TASK predicts that tetragonal zircon BiO₄V (I4₁/amd) (+2.25% uniaxial strain along [001]) has a calculated smallest direct gap of 3.218 eV.

GGA-PBEsol predicts that F₁₁O₅Sb₇ (C2) has a calculated smallest direct gap of 3.596 eV.

r2SCAN+rVV10 gives CHgN₂ (P2₁/c) a calculated smallest direct gap of 2.274 eV.

PBEsol0 predicts that Cd₂Hg₂S₃Se (Pm) (-1.5% biaxial strain in the (010) plane) has a calculated smallest direct gap of 1.524 eV.

LAK gives Bi₂ClS₄Y (C2/m) a calculated smallest direct gap of 2.650 eV.

HSE06 hybrid DFT predicts that Rb3KIn4As4H4 (R3m) has a calculated smallest direct gap of 1.514 eV.

AM05 gives RbLiHgTe₂ (rubidium lithium mercury telluride) (I-4m2) (on the lattice of CsLiHgTe2) a calculated smallest direct gap of 0.892 eV.

HSE06 hybrid DFT predicts that YAgO2 (P63/mmc) has a calculated smallest direct gap of 4.375 eV.

r2SCANh gives stillwellite-type BO₅PPb a calculated smallest direct gap of 5.984 eV.

GW (G₀W₀@HSE06) predicts that Cl₃Cs₂I₃Ti (Fmm2) has a calculated smallest direct gap of 3.290 eV.

PBE0 gives AlGaK₄Li₂P₄ (I222) (at 2 GPa) a calculated smallest direct gap of 3.492 eV.

PBE0@PBE predicts that ordered Ga₀.₃₇₅Al₀.₆₂₅N (Pm) (Pm order with 58% unlike pairs) has a calculated smallest direct gap of 5.311 eV.

r2SCAN meta-GGA predicts that Mg2Hg2ZnSe5 (Imm2) (on the lattice of Mg2Cd2ZnSe5) has a calculated smallest direct gap of 1.075 eV.

HSE06 hybrid DFT gives Cs₆F₂O₈STe (F-43m) (+1.5% biaxial strain in the (111) plane) a calculated smallest direct gap of 4.116 eV, an energy relative to the unstrained cell of 1.082 meV/atom and a mean in-plane stress, positive in tension of 0.575 GPa.

rev-vdW-DF2 predicts that V2Se5 (Pmmn) (remark: doubtful: the gap is so narrow that the bands may be crossed or inverted) has a calculated smallest direct gap of 0.315 eV.

r2SCANh gives HfKLaO₆Ti (F-43m) a calculated smallest direct gap of 3.712 eV.